Calculated properties

r2SCAN run on Pd3Au2Ge [Cmmm] finished: electronic density of states at the Fermi level N(EF) = 0.34 per eV per atom